Relaxed structures from a DFT study of the aqueous cleavage of the Si-O bond of Si-OH at a corner of the cube Si8O12, whose other corners bear H (a cluster model of SiO2) by HF; 3 further explicit waters

They can include metastable forms and fragments. Learned potentials proposed many of the starting structures.

The reactants' complex (1 F, 15 H, 16 O and 8 Si atoms, singlet), relaxed in B3LYP-D4 in a continuum of water:
40
pbc="F F F"
O -3.461 1.671 -1.357
Si -3.428 2.251 0.167
O -1.96 2.902 0.456
Si -0.345 2.679 0.549
O 0.197 2.142 -0.891
Si 0.208 1.04 -2.09
O -1.3 0.881 -2.685
Si -2.896 0.623 -2.471
O -3.118 -0.901 -1.933
Si -2.728 -2.03 -0.82
O -3.25 -1.537 0.644
Si -3.253 -0.421 1.833
O -3.683 1.023 1.209
O -1.752 -0.305 2.462
Si -0.172 0.02 2.207
O -0.031 1.562 1.693
O 0.39 -0.986 1.058
Si 0.371 -1.609 -0.443
O 1.42 -2.82 -0.589
O 0.707 -0.399 -1.495
O -1.108 -2.192 -0.779
F 3.586 -0.644 2.434
O 3.781 -0.257 -1.382
O 3.236 1.139 0.846
O 3.881 -2.429 0.37
H -4.462 3.269 0.334
H 0.308 3.939 0.89
H 1.122 1.464 -3.147
H -3.606 0.811 -3.734
H -3.351 -3.303 -1.169
H -4.197 -0.811 2.876
H 0.573 -0.16 3.449
H 4.494 -3.169 0.496
H 3.959 -1.09 -0.892
H 3.443 0.718 -0.036
H 2.341 -2.728 -0.222
H 3.439 0.142 1.789
H 2.919 -0.41 -1.804
H 3.874 1.861 0.957
H 3.855 -1.937 1.22

The products' complex (1 F, 15 H, 16 O and 8 Si atoms, singlet), relaxed in B3LYP-D4 in a continuum of water:
40
pbc="F F F"
O 0.899 -2.447 -2.72
Si 1.823 -2.947 -1.473
O 3.15 -2.002 -1.381
Si 3.776 -0.526 -1.085
O 3.267 0.507 -2.242
Si 2.058 1.179 -3.102
O 1.114 0.003 -3.718
Si 0.096 -1.251 -3.483
O -1.142 -0.757 -2.541
Si -1.674 -0.219 -1.099
O -1.153 -1.22 0.073
Si 0.056 -1.91 0.921
O 0.974 -2.798 -0.088
O 0.977 -0.727 1.58
Si 2.016 0.506 1.312
O 3.236 -0.006 0.365
O 1.214 1.697 0.528
Si 0.301 2.161 -0.717
O -1.462 2.512 2.371
O 1.149 2.095 -2.091
O -1.035 1.266 -0.831
F -0.127 3.677 -0.495
O -3.897 1.598 1.505
O -1.076 0.166 3.732
O -3.347 -0.873 2.57
H 2.217 -4.339 -1.671
H 5.234 -0.591 -1.081
H 2.596 2.013 -4.171
H -0.413 -1.727 -4.765
H -3.13 -0.136 -1.094
H -0.488 -2.75 1.982
H 2.529 1.007 2.583
H -2.344 2.279 1.99
H -3.788 0.666 1.82
H -4.116 1.531 0.564
H -1.631 3.268 2.952
H -0.246 -0.226 3.42
H -1.134 1.04 3.269
H -3.958 -1.123 3.28
H -2.517 -0.594 3.032

An intermediate (1 F, 15 H, 16 O and 8 Si atoms, singlet), relaxed in B3LYP-D4 in a continuum of water:
40
pbc="F F F"
O 2.605 0.868 -2.146
Si 3.784 0.551 -1.064
O 3.648 -0.993 -0.558
Si 2.66 -2.175 -0.008
O 1.295 -2.181 -0.892
Si -0.154 -1.438 -1.132
O 0.132 -0.121 -2.076
Si 1.02 1.209 -2.362
O 0.599 2.39 -1.312
Si 0.084 2.598 0.23
O 1.374 2.55 1.23
Si 2.835 1.925 1.597
O 3.617 1.55 0.215
O 2.633 0.575 2.484
Si 1.758 -0.803 2.657
O 2.304 -1.885 1.556
O 0.199 -0.48 2.448
Si -1.115 0.042 1.572
O -2.635 -0.692 1.746
O -0.82 -1.047 0.262
O -0.942 1.394 0.58
F -1.555 1.078 2.882
O -3.742 -2.272 0.165
O -2.911 1.393 -1.474
O -3.863 -1.049 -2.003
H 5.091 0.754 -1.685
H 3.341 -3.463 -0.126
H -0.999 -2.358 -1.9
H 0.809 1.672 -3.732
H -0.563 3.906 0.336
H 3.618 2.902 2.352
H 1.996 -1.35 3.993
H -3.257 -1.627 0.841
H -3.776 -1.785 -0.78
H -3.198 -3.073 0.073
H -3.191 -0.329 2.452
H -3.624 1.975 -1.17
H -2.269 1.371 -0.735
H -3.296 -1.445 -2.684
H -3.492 -0.136 -1.834

An intermediate (1 F, 15 H, 16 O and 8 Si atoms, singlet), relaxed in B3LYP-D4 in a continuum of water:
40
pbc="F F F"
O -0.107 -3.023 -2.314
Si -1.549 -3.196 -1.575
O -2.621 -2.159 -2.234
Si -3.064 -0.591 -2.375
O -1.968 0.201 -3.276
Si -0.391 0.641 -3.422
O 0.497 -0.736 -3.529
Si 1.113 -2.035 -2.77
O 1.928 -1.557 -1.44
Si 1.863 -0.786 -0.001
O 0.74 -1.527 0.93
Si -0.818 -1.904 1.214
O -1.384 -2.839 0.009
O -1.688 -0.516 1.286
Si -2.37 0.703 0.415
O -3.118 0.067 -0.883
O -1.202 1.727 -0.032
Si 0.349 1.933 -0.553
O 0.675 2.643 1.252
O 0.071 1.517 -2.168
O 1.449 0.761 -0.211
F 0.932 3.393 -0.974
O 2.435 0.43 3.604
O 3.215 2.478 1.967
O -0.261 1.122 3.288
H -2.025 -4.568 -1.73
H -4.381 -0.514 -3.001
H -0.243 1.38 -4.677
H 2.014 -2.758 -3.664
H 3.17 -0.881 0.645
H -0.933 -2.605 2.49
H -3.352 1.388 1.253
H -0.926 0.481 2.984
H 3.553 3.193 2.528
H 2.62 -0.485 3.344
H 3.055 1.716 2.58
H -0.656 1.568 4.054
H 1.65 2.69 1.488
H 1.462 0.536 3.516
H 0.267 2.111 1.985
